When Ge2NbO6 in Pc is calculated with r²SCAN, the formation energy is -2.1 eV per atom.
When Ti3Ag2Ge3 in P1 is calculated with r²SCAN, the formation energy is -0.4 eV per atom.
We ran r²SCAN on Cu5InO4 in P2_1/c and found that its formation energy is -0.8 eV per atom.
When ordered Mg0.2Hg0.8Se in I-4m2 is calculated with r²SCAN+rVV10, the formation energy is -0.5 eV per atom.
We ran r²SCAN on CrNb2O3 in P4/mmm and found that its formation energy is -2.0 eV per atom.
When Mo9Si in P4/n is calculated with r²SCAN, the formation energy is -0.1 eV per atom.
We ran r²SCAN on Fe3Ga2Ge in P6/mmm and found that its formation energy is -0.1 eV per atom.
In experiments on Ga2Te3 (F-43m), the formation enthalpy is -199 kJ/mol (298 K, calorimetry). We ran r²SCAN+rVV10 on Ga2Te3 (gallium sesquitelluride) in Imm2 and found that its formation energy is -0.4 eV per atom.
We ran r²SCAN+U on GaTi3O6 in Pmma and found that its formation energy is -2.9 eV per atom.
We ran r²SCAN+rVV10 on K3Au3Bi2 in R-3m and found that its formation energy is -0.4 eV per atom.
We ran r²SCAN+rVV10 on Bi2Sc4Se9 in C2/m and found that its formation energy is -1.4 eV per atom.
When PmTaBr8 in P2_1/c is calculated with r²SCAN+rVV10, the formation energy is -1.5 eV per atom.
We ran r²SCAN+rVV10 on CoSb2Te5 in R-3m and found that its formation energy is -0.1 eV per atom.
When Mg2InC in Cm is calculated with r²SCAN, the formation energy is -0.1 eV per atom.
When Ta2NO7 in P-1 is calculated with r²SCAN+rVV10, the formation energy is -2.2 eV per atom.
We ran r²SCAN on Zr2SiN4 in Pbam and found that its formation energy is -1.4 eV per atom.
When Ti3B2 in Cmmm is calculated with r²SCAN, the formation energy is -0.7 eV per atom.
We ran r²SCAN on Zr2IrPtGeSb in Pmm2 and found that its formation energy is -1.1 eV per atom.
When Tl2WO6 in P321 is calculated with B3LYP, the formation energy is -1.3 eV per atom.
When SrFe4Si2P2 in I4/mmm is calculated with r²SCAN, the formation energy is -0.5 eV per atom.
We ran SCAN on K3ZrSeBrF4 in I4mm and found that its formation energy is -2.9 eV per atom.
When InO (indium(II) oxide) in P6_3/mmc (treated as non-magnetic) is calculated with r²SCAN, the formation energy is -1.5 eV per atom.
We ran r²SCAN on LuCoIn2 in I4/mmm (treated as non-magnetic) and found that its formation energy is -0.2 eV per atom.
When Hg3AuSi2OF13 in P1 is calculated with HSEsol, the formation energy is -2.2 eV per atom.
When ScCo5Si2 in P4/mmm is calculated with GGA-PBEsol, the formation energy is -0.5 eV per atom.
When Mn3F10 in Cmmm is calculated with r²SCAN+U, the formation energy is -2.6 eV per atom.
We ran r²SCAN+rVV10 on GaSnNO4 in Pc and found that its formation energy is -1.6 eV per atom.
We ran r²SCAN on LiMn2Pd3 in C2/m and found that its formation energy is -0.5 eV per atom.
We ran r²SCAN+rVV10 on Fr4SrCdPo4 in I222 and found that its formation energy is -1.1 eV per atom.
We ran r²SCAN+U on Sr8ScAl3Ru4O24 in Pm-3m and found that its formation energy is -2.6 eV per atom.
When Ga2C2ON4 in P1 is calculated with r²SCAN+rVV10, the formation energy is -0.5 eV per atom.
We ran r²SCAN+rVV10 on In20As11N9 in P21 (no spin) and found that its formation energy is -0.2 eV per atom.